{"formula": "TiCoRhCu", "sg": "#47", "xc": "r2SCAN meta-GGA", "nearest neighbours (Co–Cu) [Å]": 2.58, "nearest neighbours (Ti–Rh) [Å]": 2.58}
{"formula": "K2CoF6", "sg": "Fm-3m", "xc": "HSE06 hybrid DFT", "sizes of the largest moments within atomic spheres (Co) [μB]": 0.93}
{"formula": "La₈Mg₂Ag", "sg": "#12", "xc": "r2SCAN meta-GGA", "states at the Fermi level per eV per atom of its element (La 5d)": 1.17, "states at the Fermi level per eV per atom of its element (La 4f)": 0.12, "states at the Fermi level per eV per atom of its element (Ag 4d)": 0.087}
{"formula": "ScMgZr₂O", "sg": "#123", "xc": "r2SCAN meta-GGA", "field gradient Vzz (Sc) [×10²¹ V/m²]": -1.97, "field gradient's asymmetry (Sc)": 0.00, "quadrupole coupling size (Sc) [MHz]": 10.5, "highest NQR line (Sc) [MHz]": 2.25, "field gradient Vzz (Mg) [×10²¹ V/m²]": -0.26, "field gradient's asymmetry (Mg)": 0.00}
{"formula": "Cs₃K₂P₄", "sg": "#12", "xc": "r2SCAN+rVV10", "volume [Å³ per atom]": 33.0}
{"formula": "LaIrZnAl", "sg": "#160", "xc": "r2SCAN meta-GGA", "quadrupole coupling size (Zn) [MHz]": 18.0, "highest NQR line (Zn) [MHz]": 5.40, "field gradient Vzz (Al) [×10²¹ V/m²]": 4.92, "field gradient's asymmetry (Al)": 0.00, "quadrupole coupling size (Al) [MHz]": 17.4, "highest NQR line (Al) [MHz]": 5.23}
{"formula": "SrPd₉Sb₂", "sg": "#141", "xc": "r2SCAN meta-GGA", "quadrupole coupling size (Sb) [MHz]": 127, "highest NQR line (Sb) [MHz]": 36.5}
{"formula": "Ba₂Pt₃AgZn₄", "sg": "#115", "xc": "r2SCAN meta-GGA", "remark": "metallic, and in good metals electrons carry most of the heat", "bulk over shear modulus": 3.73, "longitudinal sound speed [km/s]": 3.38, "transverse sound speed [km/s]": 1.50, "mean sound speed [km/s]": 1.70, "Debye temperature [K]": 183, "minimum lattice thermal conductivity [W/(m K)]": 0.46}
{"formula": "K₂ZrS₃", "sg": "#63", "xc": "r2SCAN+rVV10", "mean Bader basin volume (K) [Å³]": 22.6, "mean Bader basin volume (Zr) [Å³]": 13.8, "mean Bader basin volume (S) [Å³]": 37.1}
{"formula": "SrCuZn₂Al", "sg": "#44", "xc": "r2SCAN meta-GGA", "mean Bader charge (Sr) [e]": 1.36, "mean Bader charge (Cu) [e]": -1.11, "mean Bader charge (Zn) [e]": -0.50, "mean Bader charge (Al) [e]": 0.75}
{"formula": "Hf5ZnBi3", "sg": "P63/mcm", "xc": "r2SCAN meta-GGA", "states at the Fermi level per eV per atom of its element (Hf 5d)": 0.56, "states at the Fermi level per eV per atom of its element (Zn 3d)": 0.014, "states at the Fermi level per eV per atom of its element (Bi 6s)": 0.015, "states at the Fermi level per eV per atom of its element (Bi 6p)": 0.075}
{"formula": "RbLiMn₂Cl₆", "sg": "#15", "xc": "r2SCAN+U+rVV10", "volume [Å³ per atom]": 28.1}
{"formula": "LaYCu₂O₂Te₂", "sg": "#99", "xc": "r2SCAN meta-GGA", "electron mass (in the ab plane) [m_e]": 2.3, "electron mass (along c) [m_e]": 0.56}
{"formula": "C₄H₆N₃NaO₆", "sg": "#14", "xc": "HSE06 hybrid DFT", "computed least direct gap [eV]": 5.16, "computed band gap with spin-orbit coupling [eV]": 5.16}
{"formula": "ScPdCuZn", "sg": "#216", "xc": "r2SCAN meta-GGA", "elastic constant (C11) [GPa]": 145, "elastic constant (C12) [GPa]": 111, "elastic constant (C44) [GPa]": 49.5}
{"formula": "ordered ZrGe₀.₅Si₀.₅", "sg": "#11", "xc": "r2SCAN meta-GGA", "mean interband ε2 from 800 to 2500 nm": 40}
{"formula": "Cu₃SbF₁₂", "sg": "#229", "xc": "r2SCAN meta-GGA", "log moment slope with log volume": 0.06, "hydrostatic bulk modulus [GPa]": 91.7}
{"formula": "Sr2BiAlS5", "sg": "Cmc21", "xc": "r2SCAN meta-GGA", "elastic constant (C11) [GPa]": 106, "elastic constant (C12) [GPa]": 30.6, "elastic constant (C13) [GPa]": 31.5, "elastic constant (C22) [GPa]": 67.0, "elastic constant (C23) [GPa]": 38.7, "elastic constant (C33) [GPa]": 66.6}
{"formula": "ScAu₄Al₃", "sg": "#166", "xc": "r2SCAN meta-GGA", "reflectance (450 nm) [%]": 59, "reflectance (550 nm) [%]": 62, "reflectance (633 nm) [%]": 62, "reflectance (650 nm) [%]": 62}
{"formula": "AgSnSiSe₄", "sg": "#82", "xc": "r2SCAN+rVV10", "nearest neighbours (Si–Se) [Å]": 2.28, "nearest neighbours (Ag–Se) [Å]": 2.62, "nearest neighbours (Sn–Se) [Å]": 2.74}
{"formula": "K2EuTa2O7", "sg": "I4/mmm", "xc": "r2SCAN meta-GGA", "volume [Å³ per atom]": 14.3}
{"formula": "NaCo₂(SeO₄)₂(OH)·H₂O", "sg": "#8", "xc": "r2SCAN+U", "hole mass (along b) [m_e]": 2.7, "hole mass (at 6° from the normal to the bc plane) [m_e]": 4.8, "hole mass (at 6° from c) [m_e]": 17}
{"formula": "Y₂AuAl₆Ge₄", "sg": "#166", "xc": "r2SCAN meta-GGA", "states at the Fermi level [per eV per atom]": 0.22}
{"formula": "Ba₂CuAgN", "sg": "#11", "xc": "r2SCAN+rVV10", "computed band gap [eV]": 0.00}